| Compound | Space group | System | Theory | Remark | Result |
|---|---|---|---|---|---|
| SiC | P63mc | O on C's site at the single Shockley stacking fault (4,2) on (0001), 6H polytype, Zhdanov numbers counted towards the Si face, charge 0 | PBEsol on r²SCAN geometries | not checked against measurements; a lower structure may be missing | E_seg at the near-fault site favoured by r2SCAN but not by this method, negative for binding -0.401 eV |
| Ru | Fm-3m, no. 225 | Cr_Ru at the (111) intrinsic stacking fault | RPBE on r²SCAN geometries | not checked against measurements; this method finds another magnetic state | E_seg at the site nearest the fault plane, negative for binding -0.127 eV; E_seg at the near-fault site favoured by r2SCAN but not by this method, negative for binding -0.014 eV |
| Pt | Fm-3m, no. 225 | As replacing Pt at the coherent twin interface with (111) twin plane | PBEsol on r²SCAN geometries | not checked against measurements | E_seg at the site nearest the fault plane, negative for binding -0.048 eV |